First-principles data

Compound & System & Method & Remark & Result \\
\hline
Si(001)-2×1 with all other surface sites capped by Cl & band of the Si-Cl stretch of Cl bonded to Si (one mode per cell) at the reacting site after the step SiHCl3(g) → SiHCl2* + Cl* (at the two atoms of one dimer (bare Si and bare Si)), A_cell = 2.4 nm² & DFT (PBEsol) & not checked against measurements; the product may have lower forms; rough, from few k-points & in-plane infrared intensity I_x + I_y per cell 31 km/mol \\
α-cristobalite SiO2(101) surface with 4.9 single silanol groups per nm² & band of the bend of OH bonded to Hf and Si (one mode per cell) at the reacting site after the step O-HfCl3* + tBuOH → O-HfCl2(OtBu)* + HCl (earlier: HfCl4 binds at O-H and loses Cl as HCl), A_cell = 1.6 nm² & DFT (PBEsol) & not checked against measurements; the product may have lower forms & per-cell infrared absorption intensity for light polarized normal to the surface 260 km/mol \\